First-principles data

According to DFT (PBE), tetragonal BeCdSn2P4(1 0 0) (space group I-4, No. 82) (5.7 Å thick layer) has an E_vac − E_CBM of 3.74 eV.
At the DFT (PBEsol) level, hexagonal CsLuS2(11-20) (space group P6_3/mmc, No. 194) (5.9 Å thick layer) shows a ⟨d_NN⟩ of 2.758 Å, a slab thickness between the outermost nuclei of 5.148 Å and a smallest interatomic separation of 2.512 Å.
At the optB88-vdW level, tetragonal TiMoN(1 0 0) (space group I-4m2, No. 119) (6.3 Å thick layer) (remark: doubtful: it includes the strain energy of another functional's geometry) shows a γ_surf of 2.07 J/m².
According to SevenNet-l3i5 (machine-learned potential), rhombohedral Ga2CO(11-20) (space group R3m, No. 160) (9.9 Å thick layer) has a γ_surf of 1.14 J/m².
According to PBE+D3(BJ), rhombohedral CdHgTe2 (space group R3m, No. 160) has a mean atomic volume of 35.0 Å^3/atom.
At the rVV10 level, a two-dimensional structure of trigonal Ge2Al2Se5 (space group P-3m1, No. 164) (1 ML) shows a calculated minimum direct band gap of 1.041 eV.
At the HSE06@PBE level, a two-dimensional structure of trigonal Sn4TeS3Se4 (space group P3m1, No. 156) (1 ML) shows an E_vac − E_CBM of 5.06 eV.
At the DFT (PBEsol) level, tetragonal NaZnAs(1 0 0) (space group P4/nmm, No. 129) (6.2 Å thick layer) shows a ⟨d_NN⟩ of 2.639 Å, a slab thickness between the outermost nuclei of 4.520 Å and a smallest interatomic separation of 2.391 Å.